CH2CCH2 adsorbate on the aluminum-terminated (001) face of θ-CuAl2 by RPBE//rev-vdW-DF2 (remark: the same calculation in rev-vdW-DF2 missed its lab check) -> adsorption energy (negative if bound) -1.44 eV, formation energy (against CH4(g) and H2(g)) 3.41 eV
BuOH adsorbed on amorphous Si3N4 with 4.3 NH2 and 4.3 NH per nm², adsorbed without dissociation, 0.86/nm² by HSE06-D3//r2SCAN+rVV10 (remark: not checked against measurements; one small patch, and a learned potential made the glass; the surface is metastable, as it has a lower form) -> adsorption energy (negative if bound) -1.01 eV
SiMe3(NMe2) adsorbed on GaN(0001), with OH on three in four of the top Ga atoms and H2O on the rest, adsorbed without dissociation, 0.95/nm² by r2SCAN+rVV10 (remark: not checked against measurements; the slab has an unscreened polarization field; the surface is metastable, as it has a lower form; at best metastable, as a reacted form is lower in r2SCAN+rVV10) -> adsorption energy (negative if bound) -0.67 eV
AlCl3 adsorbed on bare α-Al2O3(0001), coverage 0.73 per nm², intact by rev-vdW-DF2//r2SCAN+rVV10 (remark: not checked against measurements; counts from the monomer, though the vapour can be largely dimers) -> adsorption energy (negative if bound) -5.29 eV
CH4 adsorbed on bare monoclinic HfO2(001), coverage 0.95 per nm², intact by r2SCAN+rVV10 (remark: the surface is metastable, as it has a lower form) -> adsorption energy (negative if bound) -0.29 eV
BH3 on Si0.5Ge0.5(100)-(2×1):H, one H on every dimer atom, adsorbed without dissociation, 0.82/nm² by ωB97M-V//r2SCAN+rVV10 (remark: not checked against measurements; one random arrangement of the alloy; counts from the monomer, though the vapour can be largely dimers) -> adsorption energy (negative if bound) -0.71 eV
CF2 adsorbed on Ru(0001), with a full layer of H in fcc hollows, coverage 0.99 per nm², intact by rev-vdW-DF2 (remark: not checked against measurements; at best metastable, as a reacted form is lower in r2SCAN+rVV10; a bond of the surface opens) -> adsorption energy (negative if bound) -1.49 eV
Hf(OiPr)4 adsorbed on amorphous SiO2 with 2.1 OSiMe3 and 2.1 OH per nm², adsorbed without dissociation, 0.69/nm² by RPBE-D3//r2SCAN+rVV10 (remark: not checked against measurements; one small patch, and a learned potential made the glass; counts from the monomer, though the vapour can be largely dimers; the surface is metastable, as it has a lower form; at best metastable, as a reacted form is lower in r2SCAN+rVV10) -> adsorption energy (negative if bound) -0.75 eV
Mo(321) with adsorbed cyclo-CH2CH2CH2CH2CHCH by optB88-vdW//rev-vdW-DF2 (remark: the same calculation in rev-vdW-DF2 missed its lab check) -> adsorption energy (negative if bound) -1.82 eV, formation energy (against CH4(g) and H2(g)) 3.40 eV
AlMe3 adsorbed on Si(111) with one Cl on each top Si atom, adsorbed without dissociation, 0.87/nm² by CCSD(T)-corrected RPA+rSE//r2SCAN+rVV10 (remark: not checked against measurements; counts from the monomer, though the vapour can be largely dimers; at best metastable, as a reacted form is lower in r2SCAN+rVV10) -> adsorption energy (negative if bound) -0.36 eV
CH2NH/Rh(111) adsorption system by optB88-vdW//rev-vdW-DF2 (remark: the same calculation in rev-vdW-DF2 missed its lab check) -> adsorption energy (negative if bound) -1.65 eV, formation energy (against CH4(g), NH3(g) and H2(g)) 0.70 eV
CH4 adsorbed on fluorinated bixbyite Y2O3(111) with 3.1 bridging F per nm², adsorbed without dissociation, 0.52/nm² by ωB97M-V//r2SCAN+rVV10 (remark: not checked against measurements) -> adsorption energy (negative if bound) -0.32 eV
O3 adsorbed on the clean, buckled-dimer Ge(100)-p(2×2) surface, adsorbed without dissociation, 0.78/nm² by rev-vdW-DF2//r2SCAN+rVV10 (remark: the same calculation in r2SCAN+rVV10 missed its lab check; at best metastable, as a reacted form is lower in r2SCAN+rVV10) -> adsorption energy (negative if bound) -3.27 eV
SiCl3N(CH3)2 on the Si/Ti-terminated C54 TiSi2(131) surface (a < b < c setting) by optB88-vdW//rev-vdW-DF2 (remark: the same calculation in rev-vdW-DF2 missed its lab check) -> adsorption energy (negative if bound) -1.31 eV, formation energy (against CH4(g), NH3(g), SiH4(g), HCl(g) and H2(g)) -2.53 eV
SiClI3 adsorbed on Ru/Si-terminated CsCl-type RuSi(110) by rev-vdW-DF2 (remark: this method missed its lab check; some starts fell apart, so it may be short-lived) -> adsorption energy (negative if bound) -1.23 eV, formation energy (against HCl(g), SiH4(g), HI(g) and H2(g)) -3.98 eV
trisilylamine adsorbed on W(110), with half a layer of O in threefold hollows (2×1), coverage 0.88 per nm², intact by vdW-DF2 (remark: not checked against measurements; at best metastable, as a reacted form is lower in r2SCAN+rVV10) -> adsorption energy (negative if bound) -0.63 eV
IrO3/Ir(211) adsorption system by optB88-vdW//rev-vdW-DF2 (remark: the same calculation in rev-vdW-DF2 missed its lab check) -> adsorption energy (negative if bound) -4.38 eV, formation energy (against Ir(s), H2O(g) and H2(g)) 1.92 eV
SiH3F/t-MoSi2(112) (Si-terminated) by RPBE//rev-vdW-DF2 (remark: the same calculation in rev-vdW-DF2 missed its lab check) -> adsorption energy (negative if bound) 0.09 eV, formation energy (against HF(g), SiH4(g) and H2(g)) -0.89 eV
butanal adsorbed on bare α-MoO3(010), adsorbed without dissociation, 0.77/nm² by HSE06-D3//r2SCAN+rVV10 -> adsorption energy (negative if bound) -0.40 eV
TaF5 bound to hydroxylated monoclinic ZrO2(-111), areal density of bridging OH 4.5/nm², adsorbed without dissociation, 0.75/nm² by HSE06-D3//r2SCAN+rVV10 (remark: not checked against measurements; counts from the monomer, though the vapour can be largely dimers; a bond of the surface opens) -> adsorption energy (negative if bound) -3.86 eV
CO adsorbed on (111)-oriented NiSi with Ni/Si termination after predeposition of 13.0 Si atoms/nm², slab area 1.16 × 10⁻¹⁴ cm² per cell by rev-vdW-DF2 (remark: this method missed its lab check on clean surfaces) -> adsorption energy (negative if bound) -0.29 eV, change in adsorption energy from the clean surface (positive if weaker) 0.72 eV
Hf(OiPr)4 adsorbed on TiN(111), with a full layer of O in the places of the next N, adsorbed without dissociation, 0.68/nm² by vdW-DF2 (remark: not checked against measurements; an idealized termination; counts from the monomer, though the vapour can be largely dimers; at best metastable, as a reacted form is lower in r2SCAN+rVV10; a bond of the surface opens) -> adsorption energy (negative if bound) -2.39 eV
Si2Cl6 on hydroxylated rutile SnO2 (110) with 4.7 on-top OH and 4.7 bridging OH groups per nm², adsorbed without dissociation, 0.78/nm² by ωB97M-V//r2SCAN+rVV10 (remark: not checked against measurements; depends on the slab's thickness; at best metastable, as a reacted form is lower in r2SCAN+rVV10) -> adsorption energy (negative if bound) -0.70 eV